Q: What does r²SCAN+rVV10 give for the reaction Si-O + NH3 → Si-NH2 + H-O of one molecule with one Si-O bond in a-ZrSiO₄ (at one 1.67 Å bond between the attacked Si (bonded to 4 O) and the leaving O (bonded to 1 Si and 2 Zr, at 98° and 105° to the bond), selected for its low transition state) (remark: a learned potential made the glass; other bonds change too; a higher saddle may lie on the way)?
A: The zero-point correction to the transition-state energy (relative to the free gas and the empty glass) is 0.01 eV.

Q: What does r²SCAN+rVV10 give for the reaction Si-O + HBr → Si-Br + H-O of one molecule with one Si-O bond in amorphous Si₂₈B₆P₄O₇₅ (BPSG, 3 B : 2 P : 14 Si) (at a typical Si–O–Si linkage of 150°, breaking bond 1.61 Å, target Si bonded to 4 O, leaving O to 2 Si) (remark: the glass is a bond-switching model; rough, as the saddle's unstable mode wasn't resolved)?
A: The zero-point correction to the transition-state energy (relative to the free gas and the empty glass) is 0.12 eV.